r2SCAN+rVV10 predicts that a 4-atom Co cluster on α-cristobalite SiO2(101) with 4.9 single silanols per nm² (lowest heaped or upright form) has a shortest Co-Co distance within the cluster of 2.19 Å, a shortest distance to a surface O atom of 1.99 Å, a net Bader charge on the cluster of 0.15 e, a net Hirshfeld spin moment on the cluster of 8.0 μB and an adhesion energy against the free cluster frozen in this shape (positive if bound) of 1.81 eV.
r2SCAN with semicore states predicts that a Zn atom (bonded to 4 O at 1.87 to 2.00 Å) in non-crystalline In–Ga–Zn oxide with [In]:[Ga]:[Zn] = 2:1:2 (pristine, quenched model 7) (remark: such values missed their lab check; a learned potential made the glass; the sign means little, as η is near 1) has a quadrupole coupling C_Q of ⁶⁷Zn of 19.2 MHz.
HSE predicts that Ge incorporated on the Ga sublattice in ordered Ga$_{0.875}$Al$_{0.125}$As [F-43m] (ordered-alloy cell, site 4a, As coordination number 4, mean interatomic distance to these As atoms 2.46 Å) (remark: this method missed its lab check) has a highest stable charge of 1 e and a lowest stable charge of 0.00 e.
r2SCAN with semicore states gives a Ga atom (bonded to 5 O at 1.86 to 2.05 Å) in amorphous In-Ga oxide (In:Ga = 1:5) (defect-free, quenched sample 3) (remark: such values missed their lab check; a learned potential made the glass) a quadrupole coupling C_Q of ⁷¹Ga of -16.4 MHz.
harmonic transition-state theory on r2SCAN+rVV10//rev-vdW-DF2 gives the reaction HfH(Cp)* → HfH* + (Cp)* on Hf/N-terminated HfN(100) (remark: the same calculation in rev-vdW-DF2 missed its lab check on barriers) a log10 of the forward rate constant in s⁻¹ (200 °C) of -7.6, a log10 of the forward rate constant in s⁻¹ (300 °C) of -4.0, a log10 of the forward rate constant in s⁻¹ (400 °C) of -1.4 and a log10 of the backward rate constant in s⁻¹ (300 °C, per site at unit coverages) of 5.8.
r²SCAN gives an O atom (bonded to 2 In and 2 Zn; 2.08 Å from the defect) at an O vacancy holding two H (charge +2; as one H on metal and a hydroxyl; the missing O was bonded to 1 In and 3 Zn; nearest metals Zn at 1.7 Å, In at 1.9 Å, Zn at 2.2 Å, Zn at 2.7 Å and In at 3.3 Å) in a-InZnO (In:Zn = 1:2) (remark: not checked against measurements; a learned potential made the glass; without the cell's charged background, about 0.2 eV higher per unit of positive charge; with the core hole its sign may differ) an initial-state O 1s binding-energy shift (relative to its element's mean in the defect-free film) of 0.13 eV and an initial-state O 1s binding-energy shift (relative to the same atom without the defect) of 0.21 eV.
r2SCAN with half a core hole gives an O atom (neighbours Ga at 1.90 Å (which has 4 O), Ga at 1.94 Å (4 O), Ga at 2.03 Å (6 O), In at 2.38 Å (6 O); 3.9 Å from the defect) at an O vacancy (charge +2; the missing O was bonded to 3 Ga; nearest metals Ga at 2.2 Å, Ga at 2.2 Å, Ga at 2.8 Å, Ga at 2.9 Å and Ga at 3.5 Å) in a-InGaO (In:Ga = 1:1) (1 eV broadening, energies calibrated against the measured ZnO peak) (remark: not checked against measurements; a learned potential made the glass) a peak cross-section of the O K-edge absorption (1st of 2 peaks) of 1.34 Mb and a peak cross-section of the O K-edge absorption (2nd of 2 peaks) of 1.19 Mb.
HSE06-D3(BJ)//r2SCAN+rVV10 gives the reaction ZrBr2* + 2 F* → Zr vacancy + ZrF2Br2(g) at a top Zr atom (originally bonded to 6 F; already out on the surface, 6.4 Å from its lattice site) on fluorinated (-111) facet of m-ZrO$_2$ carrying 18.0 F per square nanometre (rebuilt surface, 1.33 nm² simulation cell) (remark: not checked against measurements; the surface has many rebuilt forms, and lower ones may exist; the surface is metastable, as it has a lower form) a desorption energy of the etch product of 2.62 eV.
r2SCAN+rVV10 predicts that a vacuum-separated HfO$_2$ (101) slab containing 6 cation planes and constructed from the tetragonal structure (space group P42/nmc) (indexed on a 3.6 × 3.6 × 5.2 Å cell, with 2 H2O taken up on each face, doped with 1 La for Hf and 1 interstitial H per 45 Å² cell, dopants in the outermost cation layer at the face with the lower vacuum level before doping) (remark: not checked against measurements; includes the doped film's leaving its phase) has a solution energy (taking up hexagonal La2O3 and H2O and giving off monoclinic HfO2) of -1.930 eV per La.
rev-vdW-DF2 predicts that the band of the symmetric C-H stretch of CH2 bonded to C and three Ru (one mode per cell) at the reacting site before the step Et* → CH2=CH2* + H* (earlier: Et is adsorbed alone) on clean Ru(0001) (cell area 1.0 nm²) (remark: not checked against measurements) has an infrared intensity (per cell, field normal to the surface) of 4.7 km/mol.
r2SCAN on HSE06 geometries gives Ge on C's site next to interstitial C in C [Fd-3m] (charge +1, spin 1/2, about C1 symmetry, nucleus: C with 3 C at 1.30 to 1.39 Å, part of the defect, 1.3 Å from the atom with the most spin) (remark: in a test radical the isotropic part was over 25% off the all-electron value) an isotropic ¹³C hyperfine coupling a of 37.4 MHz and an axial ¹³C hyperfine coupling b (A∥ = a + 2b) of 24.9 MHz.
LAK on r2SCAN geometries gives a Ga atom (with a share of the trapped electrons; neighbours O at 1.85, 1.85 and 1.89 Å; nearest metal Ga at 2.38 Å; 4.75 Å from the defect) at interstitial H (charge -1; as a hydroxyl; nearest metals Ga at 2.4 Å, Zn at 2.5 Å, Ga at 2.7 Å, Zn at 2.8 Å and Ga at 2.9 Å) in a-GaZnO (Ga:Zn = 2:1) (remark: such values missed their lab check; a learned potential made the glass; metals trap two of the electrons; includes a lasting rearrangement of the glass) a quadrupole coupling C_Q of ⁷¹Ga of 16.8 MHz and a field-gradient asymmetry η of 0.62.